DFT results

Crystal	Space group	Method	Average volume per atom [A^3/atom]
Zn3SnO	Pm-3m, No. 221	PET-OMAD-S (machine-learned potential)	15.3
Mg2ZnSSe2	Imm2, No. 44	r²SCAN+SOC	23.9